[HSE06 ΔSCF on r2SCAN+rVV10 geometries] clean MgO(100), surface Mg atom (bonded to 3 O, and to Cl of the adsorbate; 0.4 Å above the adsorbate-free surface's top heavy atom) beside the adsorbed product of the step TiCl4 → TiCl3* + Cl*, surface concentration Γ = 0.71 nm⁻² (remark: its lab check passed, but had no case like this; its calibration, in a metal, may not carry over; the product may have lower forms): Mg 2p3/2 core-level binding energy (CLBE, from the surface's pre-adsorption vacuum level, aligned to one measured peak) = 53.72 eV